Calculated properties

1. I4/mmm In(101) on R-3m Ba2NF(10-14): r2SCAN+rVV10 shortest distance across the interface 2.18 angstrom, interface dipole 2.59 eV
2. P63/mmc MnAs(10-10) on F-43m GaP(100), fit 2: r2SCAN+rVV10 shortest distance across the interface 2.30 angstrom
3. Fm-3m NiSi2(111)/Fd-3m C(100) contact, coincidence cell 4: r2SCAN+rVV10 with HSE06 band edges (remark: this method failed a lab check: a barrier's change between two metals on one substrate) barrier height ΦBn 4.27 eV, barrier height ΦBp 1.03 eV
4. C2/c BiVO4(010) on Cmc21 K2S3(010): r2SCAN+rVV10 with HSE06 band edges band offset VBM(BiVO4) − VBM(K2S3) -1.58 eV, band offset CBM(BiVO4) − CBM(K2S3) -0.811 eV
5. R-3m PdCoO2(0001)/R-3c Al2O3(0001): r2SCAN+rVV10 (remark: this method failed a lab check: work of separation) work of separation (WoS) 2.48 J m⁻²
6. Fm-3m SrF2(110)/Pnma PrScO3(001): r2SCAN+rVV10 work of separation (WoS) 0.949 J m⁻², shortest distance across the interface 2.18 angstrom, interface dipole -1.64 eV
7. 1L-HfSeS/1L-PtSeS: r2SCAN+rVV10 with HSE06 band edges band offset CBM(HfSeS) − CBM(PtSeS) -0.128 eV
8. Fm-3m CsF(100)/Fddd SrN6(011), coincidence cell 2: r2SCAN+rVV10 work of separation (WoS) 0.301 J m⁻², shortest distance across the interface 2.33 angstrom, interface dipole -1.07 eV
9. Fm-3m Cu(111)/Cmc21 MoP2(010), coincidence cell 3: r2SCAN+rVV10 work of separation (WoS) 2.10 J m⁻², shortest distance across the interface 2.19 angstrom, V_CPD 0.155 eV
10. Pm-3m NiAl(110)/Pnma SrSnO3(001): r2SCAN+rVV10 shortest distance across the interface 1.84 angstrom, interface dipole 1.16 eV
11. diamond (carbon): r²SCAN formation energy per atom 0.11 eV/atom; vs observed: formation enthalpy = 1.9 kJ/mol (diamond, from graphite)
12. F-43m AlSb(110) on I-42d AgGaS2(101): r2SCAN+rVV10 with HSE06 band edges band offset VBM(AlSb) − VBM(AgGaS2) 1.13 eV, band offset CBM(AlSb) − CBM(AgGaS2) 0.412 eV